First-principles data

| crystal | space group | case | functional | remark | ballistic electrical conductance per unit transverse length [G₀/nm] | area-specific ballistic conductance G_bal/A [×10¹⁵ S/m²] | ballistic conductance per area normalized to the bulk value | (σ/τ)/(σ/τ)_bulk at equal constant τ |
|---|---|---|---|---|---|---|---|---|
| titanium silicide TiSi2 | #63 | freestanding (110) thin film (t = 0.8 nm), 14 atomic layers, symmetric Si termination, as-cut d_12 = 0.40 Å to the subsurface Si layer, T = 300 K, I ∥ [1-10] | RPBE on rescaled r²SCAN geometries | not checked against measurements | 4.12 | 0.397 | 1.67 | 1.22 |